Task: estimate the rev-vdW-DF2 on r²SCAN+rVV10 geometries result for one Mn atom on free-standing monolayer 1H-MoTe2 with two Te vacancies, one in each face and as close as they can be (remark: not checked against measurements; a trap on the path costs more to leave; assumes that the spin changes freely; leaving the opening costs more).
Answer: barrier to pass through the sheet from where it lands 0.46 eV

Q: What does scalar-relativistic MP2 give for an isolated Sr⁰–Tc⁰ atom pair (state: lowest found, energy reference: free atoms) (remark: not checked against measurements)?
A: The interaction energy (1 Å apart) is 192.2 eV, the interaction energy (1.1 Å apart) is 120.3 eV, the interaction energy (1.2 Å apart) is 75.77 eV, the interaction energy (1.3 Å apart) is 47.87 eV, the interaction energy (1.4 Å apart) is 29.52 eV and the interaction energy (1.5 Å apart) is 17.71 eV.

Task: estimate the DLPNO-CCSD(T)/CBS//B3LYP-D4 plus ωB97M-V/SMD solvation result for aqueous Si-F hydrolysis on post-halogen-etch Si (SiH₂(SiH₃)-F cluster) with H₃O⁺ as the acid (3 extra explicit H2O, [etchant] = 1 M, associative pathway) (remark: this method missed its lab check; no saddle was found, so a constrained structure stands in for it; probably too high, as the hydronium must stay beside the bond).
Answer: Gibbs energy of the first transition state relative to the separated reactants (Si-O forms, 25 °C) 57.2 kJ/mol

Task: estimate the r²SCAN+rVV10 result for a loss peak (mostly the O-H stretch of weakly hydrogen-bonded OH bonded to Si; the higher in wavenumber of 2 such) in the infrared difference spectrum (after less before, reacting groups only, field normal to the surface, 20 cm-1 line width) of the step O-HfCl3* + N2H4 → O-HfCl2(NHNH2)* + HCl (earlier: HfCl4 binds at O-H and loses Cl as HCl) on hydroxylated (101) face of α-cristobalite SiO₂ with 4.9 OH nm⁻² present as single silanols (cell covering 1.6 square nanometres) (remark: such values missed their lab check in r2SCAN+rVV10; the product may have lower forms).
Answer: harmonic wavenumber 3777 cm-1

Task: estimate the ωB97X-D3(BJ) result for gaseous BH2Ph (name: phenylborane).
Answer: zero-point energy 3.070 eV

Task: estimate the HSE06 on r²SCAN geometries result for an In atom (bonded to 4 O at 2.03 to 2.11 Å) in a-InGaZnO₄ (melt-quench model no. 4, without defects) (remark: such values missed their lab check, which had only other elements; a learned potential made the glass).
Answer: quadrupole coupling C_Q of ¹¹⁵In 234 MHz

Q: What does r²SCAN+rVV10 give for monoclinic (P21/c) HfO2 with Si on 3.12% of the cation sites and uncompensated vacancies on 3.12% of the O sites (stress-free, one quasi-random Hf31SiO62 cell) (remark: not checked against measurements)?
A: The shortest edge of the pseudocubic cell is 5.107 Å, the middle edge of the pseudocubic cell is 5.152 Å and the longest edge of the pseudocubic cell is 5.280 Å.

Q: What does DD-r²SCAN give for manganese incorporated on the magnesium sublattice in B1 MgO (ground-state configuration in each charge state) (remark: not checked against measurements)?
A: The relaxation volume (charge +2, Fermi level at the valence band top) is 0.2 Å³ and the relaxation volume (charge +2, Fermi level at the conduction band bottom) is 20.9 Å³.

Task: estimate the HSE06-D3(BJ)//r²SCAN+rVV10 result for the etch reaction ZrF4(s) + 2 HCOOH(g) → ZrF2(HCOO)2(g) + 2 HF(g) of periodic bulk crystal of ZrF₄ [C2/c] (remark: only r2SCAN+rVV10 has a lab check's verdict).
Answer: overall reaction energy per atom removed 2.72 eV

Task: estimate the ωB97M(2)//PBE0-D3(BJ) result for the gas-phase reaction Nb(NMe2)5 + HF → NbF(NMe2)4 + HNMe2 (remark: not checked against measurements).
Answer: reaction enthalpy at 298 K -105.6 kJ/mol

Q: What does r²SCAN+rVV10 give for GaMe3 adsorbed on bare hexagonal La2O3(0001) (coverage 0.83 per nm², intact) (remark: not checked against measurements)?
A: The adsorption energy (negative if bound) is -1.85 eV.

Q: What does r²SCAN+rVV10//rev-vdW-DF2 give for the reaction AlH₃F* + TiF₃* → TiHF₃* + AlH₂F* on the Al-terminated Al₃Ti(110) surface (remark: this method puts whole depositions too far uphill; may include the slab's own magnetism)?
A: The reaction energy (each species adsorbed separately) is -0.53 eV.